First-principles data

orthorhombic LaGe(210) surface in Pnma by DFT-r2SCAN -> E_surf 0.80 J m-2